{"formula": "Cl8 In2 K1 U1", "sg": "P2/m, no. 10", "xc": "r²SCAN+rVV10", "E_above_hull [meV atom⁻¹]": 151, "E_coh [eV per atom]": 3.59, "density [g/cc]": 3.41, "formation energy with SOC [eV per atom]": -1.702}
{"formula": "Fr2 I6 Li1 Pu1", "sg": "Fm-3m, no. 225", "xc": "r²SCAN+U", "shortest Li–I distance [angstrom]": 3.00, "shortest Pu–I distance [angstrom]": 3.09, "shortest Fr–I distance [angstrom]": 4.31}